With vdW-DF-cx, we obtain for tetragonal ordered Rb0.5K0.5MgSb (No. 99) a formation energy of -0.7 eV per atom.
With r2SCAN+rVV10, we obtain for orthorhombic ordered BaAu2Al0.5Ga0.5Ge (No. 21) a formation energy of -0.6 eV per atom.
Calculations on orthorhombic Pd3Sr2 (No. 71) with BEEF-vdW yield a formation energy of -0.7 eV per atom.
Calculations on monoclinic VRbBr6 (No. 12) with r2SCAN yield a formation energy of -1.2 eV per atom.
With r2SCAN+D3(BJ)-ATM, we obtain for tetragonal SnAlKO4 (No. 82) a formation energy of -2.3 eV per atom.
With HSE06, we obtain for tetragonal CuZrSi2 (No. 129) a formation energy of -0.6 eV per atom.
Calculations on tetragonal ZnPdLaGe2 (No. 119) with OFR2 yield a formation energy of -0.8 eV per atom.
Calculations on tetragonal TiScMg (No. 107) with PET-MAD-S 1.6 (machine-learned potential) yield a formation energy of 0.1 eV per atom.
With r2SCAN+rVV10, we obtain for Cd2GaPN4 (Pmn21) (remark: doubtful: it includes the strain energy of another functional's geometry) a formation energy of -0.4 eV per atom.
Calculations on tetragonal Cu3Si (No. 123) with LDA yield a formation energy of 0.0 eV per atom. Experiment gives Cu3Si (phase not stated) a formation enthalpy of -13.6 kJ/mol.
With LDA, we obtain for trigonal ordered Mg0.125Cd0.875S0.125Se0.875 (No. 156) (remark: doubtful: it includes the strain energy of another functional's geometry) a formation energy of -0.6 eV per atom.
With HSE06, we obtain for tetragonal NiNbGe (No. 139) (remark: doubtful: it includes the strain energy of another functional's geometry) a formation energy of -0.5 eV per atom.